We ran r2SCAN meta-GGA on hexagonal Pb<sub>2</sub>(BO<sub>3</sub>)F in P6<sub>3</sub>/m, No. 176 and found that its mean on site force constant (Pb) is 131 N/m, its mean on site force constant (B) is 587 N/m, its mean on site force constant (O) is 288 N/m and its mean on site force constant (F) is 39 N/m. We ran r2SCAN meta-GGA on monoclinic CaY<sub>2</sub>Si<sub>2</sub>S<sub>8</sub> in Cc, No. 9 and found that its mean on site force constant (Ca) is 56 N/m, its mean on site force constant (Y) is 108 N/m, its mean on site force constant (Si) is 330 N/m and its mean on site force constant (S) is 146 N/m. When KBiGeS4 in P21/c is calculated with r2SCAN+rVV10, the mean on site force constant (K) is 25 N/m, the mean on site force constant (Bi) is 92 N/m, the mean on site force constant (Ge) is 276 N/m and the mean on site force constant (S) is 117 N/m. When monoclinic C<sub>4</sub>H<sub>4</sub>BrN<sub>2</sub>NaO<sub>3</sub> in C2/c, No. 15 is calculated with r2SCAN+rVV10, the mean on site force constant (Na) is 50 N/m, the mean on site force constant (C) is 875 N/m, the mean on site force constant (O) is 479 N/m, the mean on site force constant (N) is 796 N/m, the mean on site force constant (H) is 229 N/m and the mean on site force constant (Br) is 38 N/m. When triclinic MnV<sub>2</sub>TeO<sub>7</sub> in P-1, No. 2 is calculated with r2SCAN+U, the mean on site force constant (Mn) is 142 N/m, the mean on site force constant (V) is 499 N/m, the mean on site force constant (Te) is 424 N/m and the mean on site force constant (O) is 227 N/m. We ran r2SCAN+U on rhombohedral bismuth nickel oxide (BiNiO<sub>3</sub>) in R3, No. 146 and found that its mean on site force constant (Bi) is 279 N/m, its mean on site force constant (Ni) is 183 N/m and its mean on site force constant (O) is 152 N/m. When tetragonal Ba<sub>3</sub>Sc<sub>2</sub>O<sub>5</sub>Se in P4/mmm, No. 123 is calculated with r2SCAN meta-GGA, the mean on site force constant (Ba) is 99 N/m, the mean on site force constant (Sc) is 269 N/m, the mean on site force constant (O) is 142 N/m and the mean on site force constant (Se) is 56 N/m. We ran r2SCAN meta-GGA on monoclinic Cu<sub>2</sub>MoO<sub>5</sub> in C2/m, No. 12 and found that its mean on site force constant (Cu) is 180 N/m, its mean on site force constant (Mo) is 914 N/m and its mean on site force constant (O) is 240 N/m.